{"formula": "Ni3Sn2", "sg": "R-3m", "xc": "SevenNet-l3i5 (machine-learned potential)", "formation energy [eV per atom]": -0.26, "experiment": "Ni3Sn2 (phase not stated): formation enthalpy -156 kJ/mol, or -0.324 eV/atom (298 K)"}
{"formula": "CaGa2P2O7", "sg": "R32", "xc": "MACE-MPA-0 (machine-learned potential)", "formation energy [eV per atom]": -2.15}
{"formula": "BaSrSnTiO6", "sg": "F-43m", "xc": "GGA-PBEsol", "formation energy [eV per atom]": -2.80}
{"formula": "Sc3ZnAl2", "sg": "P4/mmm", "xc": "PET-OMat-S (machine-learned potential)", "formation energy [eV per atom]": -0.44}
{"formula": "Fe2Si7GeAs3P5", "sg": "P1", "xc": "r²SCAN+rVV10", "remark": "doubtful: it includes the strain energy of another functional's geometry", "formation energy [eV per atom]": -0.19}
{"formula": "BaCu2P4", "sg": "Fddd", "xc": "r²SCAN+SOC", "remark": "doubtful: it includes the strain energy of another functional's geometry", "formation energy [eV per atom]": -0.58}
{"formula": "CoAg2Cu", "sg": "P3m1", "xc": "r²SCAN", "formation energy [eV per atom]": 0.20}
{"formula": "Hf4VN4", "sg": "I4/m", "xc": "r²SCAN", "formation energy [eV per atom]": -1.60}
{"formula": "ZrMo2SiC4", "sg": "P3m1", "xc": "OFR2", "remark": "doubtful: it includes the strain energy of another functional's geometry", "formation energy [eV per atom]": 0.03}
{"formula": "ZrV2O7", "sg": "Pa-3", "xc": "MS0", "remark": "doubtful: it includes the strain energy of another functional's geometry", "formation energy [eV per atom]": -2.86}
{"formula": "LaSeO3F", "sg": "P-1", "xc": "GGA-PBEsol", "formation energy [eV per atom]": -2.41}
{"formula": "IrRhZn4Si2", "sg": "P-6m2", "xc": "HSE", "remark": "doubtful: it includes the strain energy of another functional's geometry", "formation energy [eV per atom]": -0.52}
{"formula": "Y2SiS", "sg": "I41/amd", "xc": "optB88-vdW", "remark": "doubtful: it includes the strain energy of another functional's geometry", "formation energy [eV per atom]": -1.61}
{"formula": "RuInPb", "sg": "Imma", "xc": "PET-OMAD-S (machine-learned potential)", "formation energy [eV per atom]": 0.22}
{"formula": "MgCd2HgSe4", "sg": "I-42m", "xc": "DFT-LDA", "remark": "doubtful: it includes the strain energy of another functional's geometry", "formation energy [eV per atom]": -0.62}
{"formula": "CaSc4Pd5", "sg": "P4/mmm", "xc": "PET-MAD-S 1.6 (machine-learned potential)", "formation energy [eV per atom]": -0.89}